First-principles data

cubic Y₂O₃, O self-interstitial complexed with an interstitial H atom, charge 0, spin 1/2, about C1 symmetry, nucleus: Y with 6 O at 2.25 to 2.30 Å, 4.18 Å from the atom with the most spin; PBEsol on HSE06 geometries (remark: this charge is never the stable one); integrated spin magnetization in the atom's Voronoi volume 0.006 electrons
zinc-blende ZnS, S antisite on the Zn site, defect charge of +2; r²SCAN; Q_Zn (Bader, single atom at r = 3.7 Å from the defect centre) 0.92 e; average net Bader charge of 2 zinc atoms at a distance of 4.0 Å from the defect centre 0.95 e; average net Bader charge of 2 zinc atoms at a distance of 4.1 Å from the defect centre 0.94 e; average net Bader charge of 2 sulfur atoms at a distance of 4.2 Å from the defect centre -0.93 e; average net Bader charge of 2 zinc atoms at a distance of 4.6 Å from the defect centre 0.95 e; Q_S (Bader, single atom at r = 4.6 Å from the defect centre) -0.93 e
layered hexagonal GaN doped with 33.3 cat% Lu, held flat, pinned to the wurtzite polymorph's (0001) surface mesh, biaxial in-plane strain of -1%, cation disorder from a single Ga₃₂Lu₁₆N₄₈ SQS; HSE06 on r2SCAN+rVV10 geometries (remark: not checked against measurements); valence band maximum relative to that of the wurtzite film, aligned at the anions 0.67 eV; bottom of the conduction band relative to that in the wurtzite film after aligning at the anion sites 0.14 eV
bare anatase TiO2(101), F atom (in ClF2; bonded to Cl; F-Cl 1.64 Å) of reacted ClF3 (split into ClF2 (on O) and F (on Ti)), coverage 0.86 per nm²; PBEsol ΔSCF on r2SCAN+rVV10 geometries (remark: not checked against measurements; other products may be lower; less sure, as electrons probably drifted into a level that the hole pulls down); ΔBE F 1s vs. gaseous ClF₃ reference averaged over 3 F atoms bonded to Cl -1.29 eV
clean NiAl(110) slab, N atom (in a molecule with no bond to the surface; bonded to 2 C and Ta; N-C 1.45 Å, N-Ta 1.97 Å) of intact adsorbed Ta(NMe2)5, surface coverage 1.08 nm⁻²; PBEsol ΔSCF on r2SCAN+rVV10 geometries (remark: its lab check passed, but had no case like this; the hole is probably overscreened in this small cell; a charge-transfer final state, so the main line may lie higher); E_B(N 1s) (E_F = 0, calibrated to one experimental line) 398.87 eV
pre-reactive complex for gas-phase ligand exchange between SiH₃Br and AlH₃ to form SiH₄ and AlH₂Br, singlet state; PBE0-D3(BJ)//ωB97X-D3(BJ) (remark: not checked against measurements); enthalpy change from the free reactants at 298 K -37.6 kJ mol⁻¹
hydroxylated wurtzite ZnO(10-10), with 3.0 terminal OH, 3.0 bridging OH and 3.0 H2O per nm², reaction O-H* + MoO2Cl2 → O-MoO2Cl* + HCl (first ligand exchange), 1.34 nm² cell; rev-vdW-DF2//r2SCAN+rVV10 (remark: not checked against measurements; other bonds change too); reaction energy from separated reactants to separated products -0.34 eV; energy change on going from infinitely separated reactants to surface-bound products, before any desorb -0.52 eV; energy of desorption of the volatile reaction product 0.18 eV
Cl interstitial in low-density amorphous InGaZnO₄ (5.53 g/cm³), averaged across sites; DD-PBE0 + transition-state theory with r2SCAN prefactors (remark: a learned potential made the glass; not checked against measurements; a lower hop is often missed; one hop doesn't show how mobile it is); log10 of the lowest-barrier Cl jump rate, s⁻¹, charge state -1, T = 100 °C -0.4; log10 of the lowest-barrier Cl jump rate, s⁻¹, charge state -1, T = 250 °C 3.5; log10 of the lowest-barrier Cl jump rate, s⁻¹, charge state -1, T = 400 °C 5.7
hydroxylated monoclinic HfO₂ (1̄11) with terminal and bridging OH densities of 2.3 and 2.3 nm⁻² respectively, reaction O-TaCl4* + H2O → O-TaCl3(OH)* + HCl (co-reactant's ligand exchange; following O-H* + TaCl5 → O-TaCl4* + HCl; the grafted Ta is bonded to two O of the surface), lateral cell size 1.31 nm²; r2SCAN+rVV10 (remark: the reference surface relaxed to a lower form; the saddle covers only part of the step; the surface rearranged as it relaxed); TS bond length of the new Ta-O bond 2.57 Å; TS bond length of the new H-O bond 1.50 Å; TS bond length of the new H-Cl bond 4.03 Å; interatomic O-H distance at the TS for the shorter of two bonds that break 0.96 Å; transition-state O-H bond length, longer of the two bonds broken 1.05 Å; TS bond length of the scissile Hf-Cl bond 4.52 Å
Ga₇AlAs₈ (F4̄3m), Ge substitutional on Ga, atomically ordered alloy, substitution at the 4a Wyckoff site, 4 neighbouring As atoms, average site–As distance 2.46 Å; r2SCAN with HSE06 band edges + a hydrogenic model with r2SCAN's band mass (remark: spin-orbit coupling matters here, and is left out; this method missed its lab check); trap level E_t − E_v (+1/0) 1.48 eV; trap depth E_c − E_t (+1/0) 0.01 eV
AlN(0001) slab with three F adatoms per four first-layer Al atoms, O atom (bonded to H and C, and to Al of the surface; donating an H bond to F) of intact adsorbed acetic acid, surface coverage 1.00 nm⁻²; PBEsol ΔSCF on r2SCAN+rVV10 geometries (remark: not checked against measurements; the slab has an unscreened polarization field; a bond of the surface opens); binding-energy shift ΔE_b of the O 1s photoemission peak, taking O attached to both H and C in gas-phase AcOH as zero 1.06 eV
gas-phase ion-pair formation e⁻ + V(O)Et3 → VEt3⁺ (rearranged) + O⁻ + e⁻; ωB97M-V//ωB97X-D3(BJ) (remark: not checked against measurements); 0 K thermochemical threshold energy 11.10 eV
O dangling bond (backed by one Ge) with added H near the interface of GeO2 on Ge(001) (model 2), in the amorphous GeO₂, 4.3 Å away from interface 2; HSE06 (remark: one site in one model; a lower structure may be missing; its rebonding leaves an atom further out short of a bond; not checked against measurements); E_B for H relative to H_i 4.1 Å into a-GeO₂ (E_F at Ge CBM, E_B > 0 bound) 1.30 eV
SiH₂OC(CF₃)(CHC(CF₃)(O)) adsorbate on Rh(100); RPBE//rev-vdW-DF2 (remark: the same calculation in rev-vdW-DF2 missed its lab check; some starts fell apart, so it may be short-lived); formation energy w.r.t. H₂O(g), CH₄(g), SiH₄(g), HF(g) and H₂(g) 10.24 eV
amorphous SiO₂ with a surface concentration of 1.4 free –OH sites/nm², etch step (*O)3Si(OH) + HF(g) → (*O)2SiF(OH) + *OH (HF breaking the Si-O back bond, with a neighbouring group of the surface as the proton's relay), at the silicon atom originally bound to oxygen at 1.62, 1.64, 1.64 and 1.66 Å, with the 1.64 Å bond being cleaved, 1.45 nm² slab model; r2SCAN+rVV10 (remark: one patch of a glass that a learned potential made; one site of one small amorphous model; other bonds change too; the surface is metastable, as it has a lower form); new Si-F bond length in the product 1.58 Å; new oxygen–hydrogen bond length in the product, shorter of two 0.96 Å; equilibrium length of the longer new O-H bond in the product 0.96 Å
hydrogen-terminated silicon (100)-(2×1) with one hydrogen atom at each end of every dimer, band of the bend of CH bonded to two C and Ru (mixed with the C-C stretch of CH bonded to two C and Ru; the 3rd highest in wavenumber of 5 such; 3 modes per cell) at the reacting site after the step Si-H* + Ru(EtCp)(dmpd) → Si-Ru(EtCp)* + Hdmpd (dmpd = 2,4-dimethylpentadienyl), A_cell = 1.2 nm²; PBEsol (remark: the product may have lower forms); mean harmonic wavenumber weighted by IR intensity 1009 cm⁻¹